Simulation summary

GeIn7O8Rh (space group No. 216); r2SCAN meta-GGA; K0: 129 GPa
KS2Sc (space group No. 166); r2SCAN meta-GGA; K0: 54 GPa
Al4Ge2W3 (space group No. 5); r2SCAN meta-GGA; K0: 183 GPa
C9H14O5 (space group No. 4); r2SCAN+rVV10; K0: 12 GPa
Zr5In4Ga (space group P4/mmm); r2SCAN meta-GGA; K0: 102 GPa
LiHg3 (space group P63/mmc); r2SCAN meta-GGA; K0: 31 GPa
SrCaZnP2 (space group Cmc21); r2SCAN meta-GGA; K0: 46 GPa
NiCoTe6 (space group R-3); r2SCAN meta-GGA; K0: 69 GPa
Au4La2SbSn (space group No. 164); r2SCAN meta-GGA; K0: 85 GPa
As4NiRu3 (space group No. 6); r2SCAN meta-GGA; K0: 176 GPa
Ga8O20Sr3Ti3 (space group No. 2); r2SCAN+U; K0: 95 GPa
Ag6F12In (space group No. 148); r2SCAN meta-GGA; K0: 67 GPa
BaGePtSn2 (space group No. 107); r2SCAN meta-GGA; K0: 72 GPa
spinel AgIn5S8; r2SCAN meta-GGA; K0: 73 GPa
La2Co2Si2C (space group C2/m); r2SCAN meta-GGA; K0: 94 GPa
BiNbZr (space group No. 139); r2SCAN meta-GGA; K0: 111 GPa
Ni3RuY2 (space group No. 166); r2SCAN meta-GGA; K0: 141 GPa
Co4Hf2Si4Zr (space group No. 71); r2SCAN meta-GGA; K0: 187 GPa
Ge2La6SbTe3 (space group No. 12); r2SCAN+rVV10; K0: 58 GPa
GeMg2Pt2 (space group No. 15); r2SCAN meta-GGA; K0: 98 GPa
F4HORbTe (space group No. 15); r2SCAN meta-GGA; K0: 19 GPa
hexagonal perovskite Ba3MgO9Sb2; r2SCAN meta-GGA; K0: 111 GPa
LiMo3O16P3 (space group No. 2); r2SCAN+U; K0: 58 GPa
Rh6SiZn5 (space group No. 71); r2SCAN meta-GGA; K0: 205 GPa
Co(O2)F2 (space group P2/c); r2SCAN+U+rVV10; K0: 25 GPa
Fe4CuAl5 (space group P4/mmm); r2SCAN meta-GGA; K0: 122 GPa
InAsTe3 (space group P21/m); r2SCAN+rVV10; K0: 32 GPa
Al3CaRh2 (space group No. 63); r2SCAN meta-GGA; K0: 98 GPa
InPd7Si2 (space group No. 139); r2SCAN meta-GGA; K0: 169 GPa
Ir3La2Mn (space group No. 166); r2SCAN meta-GGA; K0: 144 GPa
C8H4K2O4 (dipotassium terephthalate) (space group No. 14); r2SCAN+rVV10; K0: 26 GPa
LaScO2S (space group P4mm); r2SCAN meta-GGA; K0: 99 GPa